strontium tetrafluoroberyllate (space group #88) by DFT (r2SCAN) → V/N 12.3 Å3/atom
Na2SeS4 (space group #18) by rev-vdW-DF2 → V/N 24.8 Å3/atom
Sr13Bi6O4 (space group #123) by DFT (r2SCAN) → V/N 31.1 Å3/atom
Ti2Nb2N3 (space group Pmma) by DFT (r2SCAN) → V/N 11.2 Å3/atom